Crystal  System  Theory  Remark  Result
H interstitial in amorphous In-Ga-Zn-O (In:Ga:Zn = 3:2:1)  mean across sites  DD-PBE0  a learned potential made the glass; leaves out levels buried in the valence band, so may be too shallow  ε_occ(H) − E_CBM, q = -1 -2.76 eV
TiN(111), with a full layer of NH in the places of the next N versus amorphous SiO2 with 4.1 OH per nm²  initial uptake of MoCl5 after the inhibitor (dimethylamino)trimethylsilane (100 Pa; a full layer wherever it stays), partial pressure of the precursor: 10 Pa  transition-state theory on rev-vdW-DF2//r²SCAN+rVV10 (no better than guessing on published processes)  this method missed its lab check on sticking probabilities; first steps on ideal surfaces, not a film's selectivity; one patch of a glass that a learned potential made; the slab has a lower form; this approach missed its lab check on selectivity  log10 of the uptake rate on NH-covered TiN over that on SiO2 (250 °C) 17.3
adsorbed SiH₄ on clean InP(110)  associative (non-dissociative) adsorption at 0.68 nm⁻²  r²SCAN+rVV10  -  shortest bond length between an H atom of the adsorbate and an In atom of the surface 2.36 angstrom; largest adsorption-induced change in Si-H bond length 0.023 angstrom
otherwise adsorbate-free Si(001) 2×1 surface with one C atom in the subsurface directly under the adsorption site  reaction GeH3* → GeH2* + H* (decomposition of an adsorbed fragment; the group's H moves to a surface Si atom that is three or more bonds from its site, and its Ge atom bonds to a surface Si atom that is two bonds from its site) at the two atoms of one dimer (Si-GeH3 and Si-H), 2.36 nm² surface cell  rev-vdW-DF2//r²SCAN+rVV10  not checked against measurements; other bonds change too  energy change of the reaction -1.44 eV
elementary step MoF₆* + H* → MoF₅* + HF* on Mo(111)  -  rev-vdW-DF2  this method puts whole depositions too far uphill  reaction energy with each species adsorbed separately -0.85 eV
the aqueous cleavage of the B-N bond of B(NH2)(OH)-NHB(NH2)2 (a cluster model of boron nitride) by F⁻  3 further explicit waters, etchant at 1 mol/L, associative path  ωB97M-V/SMD//B3LYP-D4  this method missed its lab check  ΔG‡(25 °C, largest rise from reactants or any earlier minimum) 93.7 kJ mol⁻¹; lg(k/s⁻¹) per bond from Eyring theory at 25 °C and c(etchant) = 1 mol/L -3.6; log_10 of the per-bond second-order Eyring rate constant (M⁻¹ s⁻¹) at 25 °C in the dilute limit -3.6
gas-phase dissociative ionization e⁻ + Fe(OH)(Me-amd) → Fe(OH) + Me-amd⁺ (rearranged) + 2 e⁻  Me-amd: N,N'-dimethylacetamidinato  r²SCAN-D4//ωB97X-D3(BJ)  not checked against measurements; a ground state's spin is unsure  minimum energy thermochemically required for the reaction at 0 K 12.20 eV
free-standing rock-salt (Fm-3m) ZnO(100) slab with 4 cation layers  no adsorbates  one-shot HSE06 on r²SCAN+rVV10 orbitals and geometries  not checked against measurements; the k-mesh can miss a band edge  ionisation potential averaged over the two faces 6.20 eV; mean electron affinity of the two faces 3.68 eV; calculated band-gap energy (counting any surface states) 2.52 eV
the gas-phase dissociative electron attachment e⁻ + BCl2(OEt) → BCl(OEt)⁻ (as loosely held pieces) + Cl  -  PBE0-D3(BJ)//ωB97X-D3(BJ)  not checked against measurements  minimum energy thermochemically required for the reaction at 0 K 4.24 eV
amorphous InGaZnO₄  Ga atom (bonded to 5 O; 3.89 Å from the defect) at an O vacancy holding one H (charge -1; as H on metal; the missing O was bonded to 1 In and 3 Zn; nearest metals In at 1.4 Å, Zn at 2.2 Å, Zn at 2.4 Å, Zn at 3.0 Å and In at 3.2 Å)  HSE06 on r²SCAN geometries  such values missed their lab check; a learned potential made the glass; metals trap two of the electrons, and in HSE06 such forms are almost never as stable as charge +1; includes a lasting rearrangement of the glass  ⁷¹Ga QCC (C_Q) 10.1 MHz
model native oxide of Cu: Cu₂O(100), bridging OH coverage 5.6 per nm²  butanethiol adsorbed, in-plane cell area 1.43 nm², pressure of the gas 10 Pa  transition-state theory on optB88-vdW//r²SCAN+rVV10  not checked against measurements  log10(equilibrium coverage) of the molecularly adsorbed species at 250 °C, as a fraction of sites and with reactions neglected -5.9
zinc-blende BN  Coᵢ defect  HSE  a lower state may be missing; this method missed its lab check  max. stable charge state q 2 e; q_min (lowest stable charge state) -1 e